HSE06+BSE gives C5H5FIN [P21/m] a binding energy E_b of the lowest-energy direct exciton of 0.978 eV and an E_opt (first bright exciton) of 2.117 eV.
PBEsol+DMFT gives Cr2Hf2C3 [R3m] a highest long-lived on-site d-electron moment in the paramagnetic (PM) phase of 0.349 μB, a max. instantaneous d moment of 1.991 μB and an effective mass enhancement of 1.300.